[LC-ωPBE-D3(BJ)/SMD//B3LYP-D4] aqueous-phase scission of the tantalum–oxygen bond in TaO(OH)2-OTaO(OH)2 (a molecular model for Ta2O5) by H3PO4, 3 additional explicit water molecules, 1 M etchant, pathway in which the metal first binds the incoming group (remark: this method missed its lab check; the change with temperature is unreliable; the metal has fewer neighbors than in many solids, so may react far more easily than its film; the metal may hold too few waters; ωB97M-V's barriers on metals are below measured ones; forms with a further bridge, which can be much lower, were left out): log10 of the Eyring rate per bond in s⁻¹ (80 °C, 1 mol/L of etchant) = 3.9, log10 of the Eyring rate per bond in s⁻¹ (160 °C, 1 mol/L of etchant) = 5.4
[r²SCAN-D4/SMD//B3LYP-D4] aqueous-phase F⁻ attack that cleaves the Si–N bond of the SiN_x model cluster Si(OH)3-NHSiH3, associative pathway, 3 additional explicit waters, etchant concentration 1 mol/L (remark: this method missed its lab check; the change with temperature is unreliable; ωB97M-V's Si-N barriers are far below those from measured etch rates): log10 of the Eyring rate per bond in s⁻¹ (80 °C, 1 mol/L of etchant) = 3.8
[LC-ωPBE-D3(BJ)/SMD//B3LYP-D4] the aqueous cleavage of the Ge-Ge bond of GeH2(GeH3)-GeH3 (a cluster model of germanium) by HF2⁻ with NH4⁺, 3 further explicit waters, etchant at 1 mol/L, its parts already together, direct path with no adduct (remark: this method missed its lab check; the change with temperature is unreliable; ωB97M-V's barriers for Ge and SiGe are far above those from measured etch rates): log10 of the Eyring rate per bond in s⁻¹ (80 °C, 1 mol/L of preassociated etchant) = -13.3
[r²SCAN-D4/SMD//B3LYP-D4] rupture of the Si–N linkage of Si(NHSiH3)F2–NHSiH3 (a molecular model of silicon nitride) by HF and H3O⁺ acting together in water, explicit solvation by 3 extra waters, 1 molar etchant in preassociated form, associative channel (remark: this method missed its lab check; the change with temperature is unreliable; ωB97M-V's Si-N barriers are far below those from measured etch rates): log10 of the Eyring rate per bond in s⁻¹ (80 °C, 1 mol/L of preassociated etchant) = 5.7